Task: estimate the PBEsol ΔSCF on r2SCAN+rVV10 geometries result for a C atom (bonded to 3 H and Pt; one of 2 alike) of intact adsorbed Pt(MeCp)Me3 on clean C54-TiSi₂(001) (coverage 0.64 per nm²) (remark: not checked against measurements; the thin slab distorts; the surface is metastable, as it has a lower form; partly dissociated, with a bond stretched by over 18%; at best metastable, as a reacted form is lower).
Answer: core-level C 1s binding-energy shift (relative to C bonded to 3 H and Pt in gaseous Pt(MeCp)Me3, after adding the adsorbate-free surface's work function) -2.21 eV

Q: What does r2SCAN ΔSCF on r2SCAN+rVV10 geometries give for a C atom (bonded to 3 H and C; 4.5 Å above the adsorbate-free surface's top heavy atom) of intact adsorbed acetylacetone (enol) on Ru(0001) surface with a 1/4 ML p(2×2) oxygen adlayer in hcp hollow sites (coverage 0.99 per nm²) (remark: not checked against measurements; the hole is probably overscreened in this small cell; a charge-transfer final state, so the main line may lie higher)?
A: The core-level C 1s binding-energy shift (relative to C bonded to 3 H and C in gaseous Hacac, 1.49 Å from its heavy neighbour, after adding the adsorbate-free surface's work function) is -0.06 eV and the final-state (screening) part of the C 1s shift (relative to C bonded to 3 H and C in gaseous Hacac, 1.49 Å from its heavy neighbour, after adding the adsorbate-free surface's work function) is -1.43 eV.

Task: estimate the HSE06 ΔSCF on r2SCAN geometries result for the N-C pair (N_O–C_O) in HfZrO₄ (#7) (polar orthorhombic phase, Hf and Zr in alternate (001) planes, charge -1, on the O site with 2 Hf at 2.12 to 2.24 Å and 2 Zr at 2.15 to 2.26 Å and the O site with 2 Zr at 2.04 to 2.16 Å and 1 Hf at 2.13 Å, atom: C with 1 N at 1.52 Å, 4 Zr at 2.21 to 2.88 Å and 2 Hf at 2.31 to 2.90 Å, part of the defect) (remark: such values missed their lab check).
Answer: core-level C 1s binding-energy shift (relative to C on O's site at charge -2) 2.39 eV

Q: What does PBEsol ΔSCF on r2SCAN+rVV10 geometries give for a C atom (in C2H6N; bonded to 3 H and N; one of 2 alike) of the adsorbed product of the step HfCp(NMe2)3 → Hf(C5H5)(NMe2)2* + NMe2* on bare monoclinic HfO2(-111) (coverage 0.76 per nm²) (remark: not checked against measurements; the product may have lower forms)?
A: The core-level C 1s binding-energy shift (relative to C bonded to 3 H and N in gaseous HfCp(NMe2)3) is -0.78 eV.